crystal, space group, case, method, result
V2GaB, P63/mmc, on the lattice of V2GaC, MACE-MPA-0 (machine-learned potential), elastic tensor component C44 135.9 GPa; ν_VRH 0.322; polycrystalline P-wave velocity 6.963 km/s; transverse acoustic velocity vT in polycrystalline form 3.570 km/s; Debye temperature from elastic constants 520.5 K
Ge3Sn2SeTe4, Imm2, -, hybrid DFT (HSE06), calculated band gap 0.28 eV
tetragonal Sc-Ti-Cu compound Sc₂TiCu, P4/mmm, -0.5% uniaxial strain along [001], DFT (r2SCAN), calculated band gap 0.00 eV
orthorhombic gadolinium niobium oxide Gd₃NbO₇, C222₁, +1.5% shear strain between [010] and [100], DFT-PBEsol, net magnetic moment μ 1.91 μB per atom
rhombohedral Al₅In₂P₃As₄, R3m, at 2 GPa, SCAN, CBM effective mass 0.33 m₀
tetragonal Fe-Pt-Mn compound Fe₅Pt₄Mn, P4/mmm, -, PET-OMat-S (machine-learned potential), incompressibility 53 GPa
ScMn2B6, Immm, -, DFT-PBEsol, formation energy from the elements -0.59 eV/atom
hexagonal copper nickel sulfide CuNiS₂, P6₃/mmc, -, DFT-PBEsol, density of states within about 0.2 eV of the Fermi energy 0.610 states/eV per atom
Ag3CuSn2, Amm2, -, OFR2, density of states within about 0.2 eV of the Fermi energy 0.288 states/eV per atom
Sc3FeSn, Pm-3m, -, PBEsol+DMFT, long-time d-shell moment in the paramagnet (maximum over sites) 0.111 μB; largest instantaneous d-shell magnetic moment 1.619 μB; ratio of the quasiparticle effective mass to the band mass 1.067
tetragonal Mn-Ir-Co-Al compound MnIrCoAl, P4/nmm, -, PET-OMat-S (machine-learned potential), minimum optical phonon frequency ω_min at the Γ point (imaginary modes negative) 100.1 cm-1
orthorhombic C₈O₄Te₂, Pnnm, -, rVV10, calculated Eg (direct) 0.595 eV